Calculated properties

Task: estimate the DFT-r2SCAN result for the (021) surface of HgTl5Te2 in Pbam.
Answer: work function 3.58 eV

Q: What does DFT-r2SCAN give for the (001) surface of YCuSb2 in P4/nmm?
A: The work function is 4.80 eV.

Task: estimate the r2SCAN+rVV10 result for a ClLa5N4(001) slab in No. 12.
Answer: work function 2.97 eV

Task: estimate the DFT-r2SCAN result for the (301) surface of ScV2Al4 in I4/mmm.
Answer: work function 3.92 eV

Task: estimate the DFT-r2SCAN result for a Fe3SiZr2(10-12) slab in No. 194.
Answer: work function 3.42 eV

Q: What does r2SCAN+rVV10 give for the (0001) surface of BaGa in R-3m?
A: The work function is 2.93 eV.

Q: What does DFT-PBEsol give for a NiSi2Sm3(001) slab in No. 62 (NM calculation)?
A: The work function is 3.31 eV.

Task: estimate the DFT-r2SCAN result for an InLiMg(010) slab in No. 63.
Answer: work function 3.58 eV

Q: What does DFT-PBEsol give for a S2Sc3Se(010) slab in No. 71?
A: The work function is 3.02 eV.

Task: estimate the DFT-r2SCAN result for a Hf2NZr(10-16) slab in No. 194.
Answer: work function 3.30 eV

Task: estimate the DFT-r2SCAN result for the (103) surface of Mg2ZrIn3 in P4/mmm.
Answer: work function 3.96 eV

Q: What does DFT-r2SCAN give for a Ba4Cu3Mn2O4S4(001) slab in No. 72?
A: The work function is 4.89 eV.

Task: estimate the DFT-r2SCAN result for an AgCu4Zr(110) slab in No. 216.
Answer: work function 4.48 eV

Q: What does DFT-r2SCAN give for a N3OTi8(101) slab in No. 10?
A: The work function is 3.56 eV.

In experiments on Co (P63/mmc), the work function is 4.97 eV (photoelectric).
Task: estimate the DFT-r2SCAN result for a bcc cobalt metal(110) slab.
Answer: work function 4.91 eV

Task: estimate the DFT-r2SCAN result for an AlTaZn(130) slab in No. 63.
Answer: work function 4.47 eV

Q: What does DFT-r2SCAN give for an orthorhombic NiSiTi(112) slab (NM calculation)?
A: The work function is 4.48 eV.

Task: estimate the DFT-r2SCAN result for a Be3Ni4Si(01-15) slab in No. 166 (NM calculation).
Answer: work function 4.78 eV

Q: What does DFT-r2SCAN give for a Cu2Se3(211) slab in No. 51?
A: The work function is 5.38 eV.

Task: estimate the DFT-r2SCAN result for a FePd7(116) slab in No. 139.
Answer: work function 4.91 eV

Task: estimate the DFT-r2SCAN result for a CdCu2Sm2(211) slab in No. 127.
Answer: work function 3.28 eV

Task: estimate the r2SCAN+rVV10 result for a parkerite-type Bi2Ni3S2(001) slab (NM calculation).
Answer: work function 4.50 eV

Q: What does DFT-r2SCAN give for a GeHTi2(112) slab in No. 140?
A: The work function is 4.03 eV.

As measured, Pt2Si (I4/mmm) has a work function of 5.6 eV (approximate mid-value of reported values).
Task: estimate the DFT-r2SCAN result for a tetragonal diplatinum silicide(101) slab.
Answer: work function 4.96 eV

Task: estimate the DFT-r2SCAN result for a BaPt(010) slab in No. 63.
Answer: work function 2.02 eV

Q: What does DFT-r2SCAN give for a Fe3GeTa2(10-12) slab in No. 194?
A: The work function is 3.94 eV.

Q: What does DFT-PBEsol give for an AlSn2Zr5(211) slab in No. 140?
A: The work function is 3.43 eV.

Q: What does DFT-PBEsol give for a Ge3Mo5(001) slab in No. 140?
A: The work function is 4.38 eV.

Task: estimate the r2SCAN+rVV10 result for the (010) surface of Li4Pt3Zn2 in Cccm.
Answer: work function 3.61 eV

Q: What does DFT-r2SCAN give for a CaCu3Ga2(201) slab in No. 65?
A: The work function is 3.95 eV.

Q: What does DFT-r2SCAN give for the (130) surface of MoBe in Cmcm?
A: The work function is 4.59 eV.

Q: What does DFT-r2SCAN give for an Al2BFe5(101) slab in No. 140?
A: The work function is 4.42 eV.